Computed values

| formula | symmetry | system | theory | remark | result |
|---|---|---|---|---|---|
| HfCr3N4 | Pm-3m | - | PBE | not the ground state | net magnetization 1.06 μB per atom |
| NaBiPI | R3m | - | PBEsol | - | cell volume per atom 28.7 Å³ per atom |
| C3Si | P-4m2 | (001) plane strained biaxially by +1.5% | HSE06 | - | calculated minimum direct band gap 2.731 eV |
| CN4Nb4Zr | R3m | under 7.5 GPa | r2SCAN | - | unit cell dimension a 3.130 Å; c lattice constant 38.37 Å; calculated density 8.126 g/cm3; mean distance to the closest neighbouring atom 2.196 Å; Zr-site bond length averaged over the 6 nearest neighbours 2.243 Å |
| PbFe2O4 | Cc | +0.75% shear strain between [010] and [001] | CHGNet 0.3.0 (machine-learned potential) | - | E_strained − E_unstrained 0.040 meV atom⁻¹; shear stress σ_s 0.096 GPa |
| SiWZr | P3m1 | - | PW91 | - | calculated bandgap energy 0.00 eV |
| AlB2-type CaSi2 | - | - | PBEsol | - | DOS within ~0.2 eV of E_F 0.523 states/eV per atom; elastic stiffness constant C11 86.96 GPa; elastic stiffness constant C12 97.78 GPa; elastic stiffness constant C13 30.82 GPa; elastic stiffness constant C33 81.84 GPa; elastic stiffness constant C44 45.34 GPa |
| Si5Sn | Imm2 | biaxially strained by -3% in the (001) plane, cell otherwise fixed | PBEsol | - | lowest Γ-point phonon frequency excluding acoustic modes (imaginary reported as negative) 66.90 cm^-1 |